| formula | space group | case | functional | result |
|---|---|---|---|---|
| platinum digermanide (PtGe₂) | #2 | - | r2SCAN | lattice constant a 6.166 Å; lattice constant b 6.250 Å; lattice constant c 6.318 Å |
| TlNiGaF₆(112̄0) | #149 | 5.2 Å film | PBEsol+DMFT | largest lasting moment of a d shell in the paramagnet 1.939 μB; largest instantaneous moment of a d shell 1.955 μB |